Computed values

| crystal | system | theory | remark | result |
|---|---|---|---|---|
| amorphous HfO2 with 6.7 F per nm² | MoCl5 adsorbed on a full inhibitor layer of butanethiol (bound by BuSH + F* → C4H9S* + HF; 4.2 per nm²), 1.19 nm² cell, gas at 10 Pa | transition-state theory on rev-vdW-DF2//r2SCAN+rVV10 | not checked against measurements; one patch of a glass that a learned potential made; the slab has a lower form; with estimated vibrations | log10 of the equilibrium fractional coverage by the intact molecule, ignoring reactions (400 °C) -8.3 |
| clean (111) facet of Cu | (benzene)(1,3-cyclohexadiene)ruthenium adsorbed on a full inhibitor layer of aniline (bound by aniline → C6H6N* + ½ H2; 5.4 per nm²), slab cell with a surface area of 1.48 nm² | rev-vdW-DF2//r2SCAN+rVV10 | not checked against measurements | molecular adsorption energy (negative if bound) -0.42 eV |
| amorphous SiO2 with 4.1 OH/nm² | reaction O-H* + Ru(acac)2(CO)2 → O-Ru(acac)(CO)2* + Hacac (Ru(acac)2(CO)2 = bis(acetylacetonato)dicarbonylruthenium) at a full inhibitor layer of bis(dimethylamino)dimethylsilane (bound by SiMe2(NMe2)2 + H* → SiC4H12N* + C2H7N; 2.1 per nm²), 1.45 nm² periodic slab, gas held at 10 Pa | transition-state theory on ωB97M-V//r2SCAN+rVV10 | not checked against measurements; from a constrained structure, not a true saddle; one patch of a glass that a learned potential made; the slab has a lower form; the top may be a constrained point on the way into the layer; with estimated vibrations | log10 of the net rate per site in s⁻¹, ignoring competing reactions (150 °C) -15.0; log10 of the net rate per site in s⁻¹, ignoring competing reactions (250 °C) -12.1; log10 of the net rate per site in s⁻¹, ignoring competing reactions (350 °C) -10.6 |
| bare (100) face of TiN | reaction Mo(CO)6 → Mo(CO)5* + CO* at a full inhibitor layer of ethanol (bound by EtOH → C2H5O* + ½ H2; 6.7 per nm²), 1.78 nm² periodic slab, gas held at 10 Pa | transition-state theory on optB88-vdW//r2SCAN+rVV10 | not checked against measurements; from a constrained structure, not a true saddle; with estimated vibrations | log10 of the reverse rate constant in s⁻¹ (250 °C) 3.5 |
| clean (110) facet of W | reaction [C5H14NSi]* + Al(iBu)3 → iBu* + [C5H14NSi]Al(iBu)2* (Al(iBu)3 = triisobutylaluminium) at a full inhibitor layer of (dimethylamino)trimethylsilane (bound by SiMe3(NMe2) → SiC5H14N* + ½ H2; 2.0 per nm²), slab cell with a surface area of 1.48 nm² | r2SCAN+rVV10 | - | Bader charge of the reacting W atom at the transition state 0.17 e; Bader charge of the reacting N atom at the transition state -1.59 e; Bader charge of the reacting Al atom at the transition state 2.26 e; Bader charge of the reacting C atom at the transition state -0.44 e |
| clean (0001) facet of Ru | reaction RuO4 → RuO3* + O* at a full inhibitor layer of octylphosphonic acid (bound by OctPO3H2 → PC8H18O3* + ½ H2; 5.7 per nm²), less one molecule per cell,, slab cell with a surface area of 1.57 nm² | rev-vdW-DF2//r2SCAN+rVV10 | not checked against measurements; other bonds change too; the reference layer relaxed to a lower form | reaction energy (from the separated reactants to the adsorbed products) -2.38 eV |